First-principles data

Formula	Symmetry	System	Method	Remark	Result
TlPF6	R-3	-	DFT (PBEsol)	without LO-TO splitting	highest zone-center phonon 780 cm⁻¹
IrPd	R-3m	-	DFT (LDA)	-	resistivity times mean free path, ρλ (in the basal plane) 4.664 10⁻¹⁶ Ω m²; resistivity times mean free path, ρλ (along c) 4.180 10⁻¹⁶ Ω m²
Y$_4$AsBiSb$_2$	Cmmm	-2.4% biaxial strain parallel to (001)	DFT (r2SCAN)	without LO-TO splitting	highest zone-center phonon 203 cm⁻¹
AlAsSiSe	P3m1	+2% uniaxial strain along [11-20]	optB88-vdW	-	lowest optical phonon at the zone centre (negative if imaginary) 66.92 cm⁻¹
SrCr$_2$C$_2$ (strontium chromium carbide)	I4/mmm	+1% biaxial strain parallel to (001)	DFT (PBEsol)	without LO-TO splitting	highest zone-center phonon 622 cm⁻¹
AlBAsSb	Pmm2	-	DFT (r2SCAN)	-	lattice constant a 3.808 Å; lattice constant b 3.855 Å; lattice constant c 5.665 Å; density 4.681 g/cm³; mean distance to the nearest neighbour 2.298 Å; shortest distance from B to its first shell of neighbours 2.224 Å
beta-sodium azide	-	-	DFT (PBEsol)	-	electron effective mass 1.48 electron masses
TiTa$_3$C$_2$P$_2$	P3m1	-	hybrid DFT (HSE06)	-	formation energy -1.01 eV per atom
Mg2PbSiSb4	I-4	-1.6% biaxial strain in the (001) plane	hybrid DFT (HSE06)	-	theoretical smallest direct gap 0.819 eV; energy relative to the unstrained cell 2.946 meV/atom; mean in-plane stress, positive in tension -0.900 GPa
MgLa$_2$ intermetallic	P4/mmm	-	SOGGA	-	density of states within about 0.4 eV of the Fermi level 1.173 states/eV per atom
Pd$_2$Cu$_3$In$_3$ intermetallic	P$\bar{6}$2m	at the lattice parameters of Pd$_2$Au$_3$In$_3$	PET-OMat-S (machine-learned potential)	without LO-TO splitting	highest zone-center phonon 146 cm⁻¹
ScInS$_2$ (scandium indium sulfide)	R3m	-	DFT (r2SCAN)	-	volume 22.8 Å³ per atom
Pd$_2$InSn intermetallic	P4/mmm	-	vdW-DF-cx	-	formation energy -0.45 eV per atom
Cd$_3$Se$_2$Te	C222	-	PET-OMAD-S+D3(BJ) (machine-learned potential)	-	mean lattice thermal conductivity at 300 K 3.174 W/(m K); mean lattice thermal conductivity at 300 K with a single isotope of each element 3.206 W/(m K)
Pd5PtAg2	P2/m	-	EAM (force field)	-	volume 15.2 Å³ per atom
FrGaS$_2$ (francium gallium sulfide)	C2/c	-	MS1	-	electron effective mass 0.30 electron masses
Sc$_2$GeS	R$\bar{3}$m	-	DFT (PBEsol)	-	phonon-limited resistivity at 300 K 34.3 μΩ cm
BaCaGa intermetallic	P$\bar{1}$	-	hybrid DFT (HSE06)	-	theoretical band gap 0.00 eV
TiTa3V2N6	R32	-	DFT (PBEsol)	without LO-TO splitting	highest zone-center phonon 695 cm⁻¹
Lu$_2$In$_2$S (lutetium indium sulfide)	R$\bar{3}$m	-	DFT (PBEsol)	-	bulk modulus 67 GPa
Ni$_2$HfAs$_2$ (nickel hafnium arsenide)	P$\bar{3}$m1	-	DFT (PBEsol)	-	formation energy -0.61 eV per atom
NbPtCu$_4$ intermetallic	F$\bar{4}$3m	-	MS-PBEl	-	density of states within about 0.2 eV of the Fermi level 0.578 states/eV per atom
ScGa$_2$ intermetallic	P6/mmm	-	DFT (r2SCAN)	-	density of states within about 0.2 eV of the Fermi level 0.360 states/eV per atom; mean Fermi velocity 6.186 10⁵ m/s
Ti$_3$Mn$_2$Ru intermetallic	P4/mmm	-	PET-OMat-S (machine-learned potential)	-	volume 13.7 Å³ per atom
LuSc$_2$S$_4$ (lutetium scandium sulfide)	C2/m	-	vdW-DF2	-	density of states within about 0.2 eV of the Fermi level 0.384 states/eV per atom
ordered Hf$_{0.5}$Zr$_{0.5}$Cu$_2$	F$\bar{4}$3m	-	hybrid DFT (HSE06)	-	density of states within about 0.2 eV of the Fermi level 0.587 states/eV per atom
niobium(IV) selenide	P6$_3$/mmc	-	optB88-vdW	-	formation energy -0.86 eV per atom
CoNiTe$_2$O$_2$	P4mm	+2.4% biaxial strain parallel to (001)	DFT (PBEsol)	-	magnetic moment 0.14 μB per atom
SrYPt$_2$Zn$_2$ intermetallic	P$\bar{3}$m1	-	DFT (r2SCAN)	without LO-TO splitting	highest zone-center phonon 201 cm⁻¹
ScPt8	I4/mmm	-	HISS	-	theoretical band gap 0.00 eV
Heusler HfNi$_2$Al	Fm$\bar{3}$m	-	hybrid DFT (HSE06)	-	density of states within about 0.2 eV of the Fermi level 0.536 states/eV per atom; mean Fermi velocity 4.719 10⁵ m/s
KNaTiF6	P312	+2% biaxial strain in the (10-10) plane	hybrid DFT (HSE06)	-	theoretical band gap 7.28 eV